Simulation summary

Si: the Si(001) surface with 1 Hf, 1 N and 1 H added, and 1 Si removed, structure 02df02 | PBEsol | E − E_initial -0.43 eV